{"compound": "Br4CsF4KRb2", "space_group": "Amm2, No. 38", "method": "HSE12s", "remark": "doubtful: it includes the strain energy of another functional's geometry", "mixing energy relative to CsRbBr2F2 and KRbBr2F2 in the I4mm structure [meV per atom]": 7.276}